ScGaN2 (P2/m), -2.4% biaxial strain in the (100) plane; HSE06; longest Ga bond length in the first coordination shell 2.228 Å; strain perpendicular to the (100) plane 1.683 %
GaAlNAs (P2221), -2% biaxial strain in the (010) plane; r2SCAN; longest Ga bond length in the first coordination shell 2.075 Å; strain perpendicular to the (010) plane 2.194 %
GaCl2I (P-1), at 1 GPa; HSE06+D3; longest Ga bond length in the first coordination shell 2.136 Å; (V − V0)/V0 -11.14 %
Al2GaN3 (Immm, No. 71), -1.5% isotropic strain within the (010) plane; r2SCAN; longest Ga bond length in the first coordination shell 2.079 Å; strain perpendicular to the (010) plane 1.363 %
Ga2AlBP4 (Amm2); r2SCAN; longest Ga bond length in the first coordination shell 2.397 Å
InGaNAs (Pmn21, No. 31), -3% isotropic strain within the (001) plane; r2SCAN; longest Ga bond length in the first coordination shell 1.928 Å; strain perpendicular to the (001) plane 3.279 %
Ba2Au4ZnGaIn2 (C222), +1% biaxial strain in the (001) plane; r2SCAN; longest Ga bond length in the first coordination shell 2.737 Å; strain perpendicular to the (001) plane -1.710 %
GaInO3 (Cmc21, No. 36); r2SCAN+D3(BJ); longest Ga bond length in the first coordination shell 1.967 Å